DFT results

With PBE0-D3(BJ)//ωB97X-D3(BJ), we obtain for gaseous V(SiH3)Cl3⁺ (triplet, rearranged, cation of: trichloro(silyl)vanadium) (remark: the singlet is spin-contaminated, so the true gap is probably about twice this) a S–T gap E_singlet − E_triplet (without ZPVE) of 0.35 eV.

Calculations on gaseous Si(NHMe)⁻ (triplet, anion of: (methylamido)silicon) with PBE0-D3(BJ)//ωB97X-D3(BJ) (remark: a ground state's spin is unsure; the ion is at best metastable) yield a S–T gap E_singlet − E_triplet (without ZPVE) of 0.05 eV.